Calculated properties

- rhombohedral Ag₈In₃Sn (R3m), [0001] axis strained uniaxially by +3%: PBEsol strain-induced change in total energy 4.294 meV atom⁻¹, uniaxial normal stress (compression negative) 2.546 GPa
- Nb4B2SnSe (P-6m2): MS-PBEl density of states within about 0.2 eV of the Fermi energy 0.365 states/eV per atom
- orthorhombic Ru₂Co₃Ag₃ (Pmm2): SevenNet-l3i5 (machine-learned potential) compression modulus 126 GPa
- MAX-phase Ti₂GaN, [0001] axis strained uniaxially by +1.5%: r²SCAN mean ε_trans -0.366 %
- orthorhombic MgGa₂SiAs₄ (Fmm2): HSE06 unit-cell parameter a 8.163 Å, unit cell dimension b 8.166 Å, c 11.11 Å, density ρ 4.408 g/cm3, mean nearest-neighbour distance 2.414 Å
- trigonal In₅AlP₄As₂ (P3m1): SevenNet-l3i5 (machine-learned potential) compression modulus 60 GPa
- orthorhombic Mn₅Ni (Amm2), uniaxial ε_[010] = +3%, ε⊥ = 0: PBEsol density of states within about 0.2 eV of the Fermi energy 1.335 states/eV per atom, strain-induced change in total energy 12.75 meV atom⁻¹, uniaxial normal stress (compression negative) 12.54 GPa
- CoPd7 (Fm-3m): EAM (force field) polycrystalline longitudinal sound velocity 4.887 km/s, polycrystalline transverse sound velocity 2.214 km/s, Debye temperature from elastic constants 305.9 K
- tetragonal HfRhPdZn (I4̄m2): RPA@r2SCAN ΔHf -0.79 eV atom⁻¹
- FeCo3Pd3 (Imm2): MACE-MPA-0 (machine-learned potential) V/N 13.3 Å³ per atom
- orthorhombic sodium selenate (Cmcm): PBEsol harmonic mean of the directional hole effective masses 3.245 m0
- ZnTlGaSe2Te2 (C2): PBEsol Hill-averaged shear modulus GH 17.45 GPa, Young's modulus (Voigt–Reuss–Hill average) 44.37 GPa, Hill-averaged Poisson ratio 0.271, polycrystalline longitudinal sound velocity 2.999 km/s, polycrystalline transverse sound velocity 1.680 km/s